| Compound | Symmetry | System | Functional | Remark | Result |
|---|---|---|---|---|---|
| delta-MoN | P63mc | +2.25% uniaxial strain along [0001] | PBE | doubtful | energy difference ΔE with respect to the unstrained lattice 9.055 meV/atom |
| ordered Hf0.5Zr0.5NF | P-4m2 | uniaxially strained by +3% along [110] | PBEsol | - | energy difference ΔE with respect to the unstrained lattice 12.39 meV/atom; uniaxial stress σ (positive in tension) 12.13 GPa |
| SnSiO4 | Cmmm | -1% biaxial strain in the (001) plane | PBEsol | - | energy difference ΔE with respect to the unstrained lattice 2.980 meV/atom; average in-plane stress (σ_xx + σ_yy)/2 (tensile > 0) -4.367 GPa |
| TiSnS4 | - | free-standing 2D crystal, strained +3% along both in-plane axes | MACE-MPA-0 (machine-learned potential) | - | energy difference ΔE with respect to the unstrained lattice 16.13 meV/atom; avg. in-plane σ_2D (tension > 0) 2.158 N/m |
| ordered AlP0.5As0.5 | R3m | uniaxial strain ∥ [0001]: +3%, transverse dimensions constant | PET-MAD-S 1.6+D3(BJ) (machine-learned potential) | - | energy difference ΔE with respect to the unstrained lattice 8.862 meV/atom; uniaxial stress σ (positive in tension) 4.332 GPa |
| Sn6SSe2Te3 | C2/m | +2% equibiaxial strain in (001) | PBEsol | - | energy difference ΔE with respect to the unstrained lattice 4.879 meV/atom; average in-plane stress (σ_xx + σ_yy)/2 (tensile > 0) 1.395 GPa |
| ordered Ge0.125Si0.875 | Pmm2 | strained +1.5% in shear between [100] and [010] | Tersoff (force field) | - | energy difference ΔE with respect to the unstrained lattice 0.509 meV/atom; shear stress σ_s 0.534 GPa |
| NiB | P63/mmc | +3% biaxial strain in the (0001) plane, other dimensions held | PET-OMat-S (machine-learned potential) | - | energy difference ΔE with respect to the unstrained lattice 22.59 meV/atom; average in-plane stress (σ_xx + σ_yy)/2 (tensile > 0) 13.02 GPa |
| Fe2Co3PtNi2 | Pmmm | -1% equibiaxial strain in (001) | EAM (force field) | - | energy difference ΔE with respect to the unstrained lattice 0.870 meV/atom; average in-plane stress (σ_xx + σ_yy)/2 (tensile > 0) -1.261 GPa |
| Mn3Pt | P63/mmc | uniaxial strain ∥ [1-100]: +4.5%, transverse dimensions constant | LDA | doubtful | energy difference ΔE with respect to the unstrained lattice 33.27 meV/atom |
| LiBiO2 | P4mm | +4.5% equibiaxial strain in (100) | PBE+D3(BJ) | doubtful: the cell's symmetry or starting geometry may have kept it from a lower structure | energy difference ΔE with respect to the unstrained lattice 1.153 meV/atom; average in-plane stress (σ_xx + σ_yy)/2 (tensile > 0) 0.483 GPa |
| Ca3Cu2O4Cl2 | I4/mmm | -1% equibiaxial strain in (001) | MACE-MPA-0 (machine-learned potential) | - | energy difference ΔE with respect to the unstrained lattice 2.302 meV/atom; average in-plane stress (σ_xx + σ_yy)/2 (tensile > 0) -2.482 GPa |
| WMo | Amm2 | -0.75% uniaxial strain along [010] | PET-OMat-S (machine-learned potential) | - | energy difference ΔE with respect to the unstrained lattice 1.142 meV/atom; uniaxial stress σ (positive in tension) -2.968 GPa |
| ordered SrZr0.5Ti0.5O3 | I4/m | uniaxially strained by -2.25% along [110] | r²SCAN | - | energy difference ΔE with respect to the unstrained lattice 5.963 meV/atom; uniaxial stress σ (positive in tension) -6.428 GPa |
| TiO2 | P3121 | +1.2% equibiaxial strain in (0001) | Buckingham (force field) | - | energy difference ΔE with respect to the unstrained lattice 0.687 meV/atom; average in-plane stress (σ_xx + σ_yy)/2 (tensile > 0) 0.424 GPa |
| CaCl2 | Fm-3m | +3% equibiaxial strain in (001) | SevenNet-l3i5+D3(BJ) (machine-learned potential) | - | energy difference ΔE with respect to the unstrained lattice 13.92 meV/atom; average in-plane stress (σ_xx + σ_yy)/2 (tensile > 0) 2.862 GPa |
| ordered Sb2Se0.5Te2.5 | R-3m | -2.25% equibiaxial strain in (001) | PBE+D3(BJ) | - | energy difference ΔE with respect to the unstrained lattice 7.484 meV/atom; average in-plane stress (σ_xx + σ_yy)/2 (tensile > 0) -1.712 GPa |
| Ce2NiSi3 | P-6m2 | uniaxially strained by -1.5% along [11-20] | SevenNet-l3i5 (machine-learned potential) | - | energy difference ΔE with respect to the unstrained lattice 1.361 meV/atom; uniaxial stress σ (positive in tension) -1.492 GPa |
| ordered In0.5Ga0.5P0.5As0.5 | P3m1 | (0001) biaxial strain, ε_∥ = -2.4%, ε_⊥ = 0 | PBEsol | - | energy difference ΔE with respect to the unstrained lattice 14.48 meV/atom; average in-plane stress (σ_xx + σ_yy)/2 (tensile > 0) -4.142 GPa |
| BiSb5Te9 | - | sheet, +2% uniaxial strain in its plane, at right angles to a shortest lattice vector | LAK | - | energy difference ΔE with respect to the unstrained lattice 2.285 meV/atom; uniaxial stress as force per unit width (positive for tension) 1.099 N/m |
| low quartz (SiO2) | - | +1% equibiaxial strain in (0001) | rev-vdW-DF2 | - | energy difference ΔE with respect to the unstrained lattice 0.744 meV/atom; average in-plane stress (σ_xx + σ_yy)/2 (tensile > 0) 0.942 GPa |
| ordered Hg0.5Zn0.5S | P3m1 | +1% equibiaxial strain in (10-10) | PBE+D3(BJ) | - | energy difference ΔE with respect to the unstrained lattice 1.258 meV/atom; average in-plane stress (σ_xx + σ_yy)/2 (tensile > 0) 0.834 GPa |
| ordered In0.25Ga0.75Se0.5S0.5 | P3m1 | -2.25% equibiaxial strain in (0001) | PBE+D4 | - | energy difference ΔE with respect to the unstrained lattice 9.073 meV/atom; average in-plane stress (σ_xx + σ_yy)/2 (tensile > 0) -2.781 GPa |
| CaAl2Si2 | P-3m1 | +3% equibiaxial strain in (0001) | SevenNet-0 (machine-learned potential) | - | energy difference ΔE with respect to the unstrained lattice 8.210 meV/atom; average in-plane stress (σ_xx + σ_yy)/2 (tensile > 0) 2.033 GPa |
| half-Heusler TiPtGe | F-43m | -0.5% equibiaxial strain in (111) | PET-MAD-S 1.6 (machine-learned potential) | - | energy difference ΔE with respect to the unstrained lattice 0.692 meV/atom; average in-plane stress (σ_xx + σ_yy)/2 (tensile > 0) -1.367 GPa |
| HInO2 | Pmn21 | -3.6% equibiaxial strain in (001) | PBE | - | energy difference ΔE with respect to the unstrained lattice 19.84 meV/atom; average in-plane stress (σ_xx + σ_yy)/2 (tensile > 0) -8.594 GPa |
| GeSi3O8 | P3 | -0.5% biaxial strain in the (0001) plane | rigid-ion Morse (force field) | - | energy difference ΔE with respect to the unstrained lattice 0.373 meV/atom; average in-plane stress (σ_xx + σ_yy)/2 (tensile > 0) -0.692 GPa |
| Mo4GaTe8 | F-43m | (001) biaxial strain, ε_∥ = +2%, ε_⊥ = 0 | PET-OMat-S (machine-learned potential) | - | energy difference ΔE with respect to the unstrained lattice 8.659 meV/atom; average in-plane stress (σ_xx + σ_yy)/2 (tensile > 0) 2.561 GPa |
| CdHgSTe | P3m1 | -1.5% biaxial strain in the (0001) plane, other dimensions held | SevenNet-l3i5 (machine-learned potential) | - | energy difference ΔE with respect to the unstrained lattice 3.861 meV/atom; average in-plane stress (σ_xx + σ_yy)/2 (tensile > 0) -1.354 GPa |
| orthorhombic WP2 | - | +1% equibiaxial strain in (100) | CHGNet 0.3.0 (machine-learned potential) | - | energy difference ΔE with respect to the unstrained lattice 0.755 meV/atom; average in-plane stress (σ_xx + σ_yy)/2 (tensile > 0) 0.864 GPa |
| enargite (Cu3AsS4) | - | -0.5% equibiaxial strain in (001) | PET-OMat-S (machine-learned potential) | - | energy difference ΔE with respect to the unstrained lattice 0.440 meV/atom; average in-plane stress (σ_xx + σ_yy)/2 (tensile > 0) -0.752 GPa |
| W3MoSe4Te3S | Pm | +2.25% shear strain between [100] and [010] | PET-MAD-S 1.6+D3(BJ) (machine-learned potential) | - | energy difference ΔE with respect to the unstrained lattice 2.376 meV/atom; shear stress σ_s 1.480 GPa |